Simulation summary

According to DFT-HSE06, Mg2In2SeS4 in P-3m1 has a theoretical band gap of 1.2 eV.
According to DFT-HSE06, Ca2Cu3SbO6 in R-3c, No. 167 has a theoretical band gap of 2.8 eV.